Calculated properties

Calculations on the Ti-Li pair (Ti(Hf)–Li(i)) in baddeleyite-type HfO2 (charge +1) with r²SCAN yield a QTAIM charge of a single O atom 3.6 Å away from the defect centre of -1.36 e, a QTAIM charge of a single Hf atom 3.7 Å away from the defect centre of 2.63 e and a QTAIM charge of a single O atom 4.2 Å away from the defect centre of -1.35 e.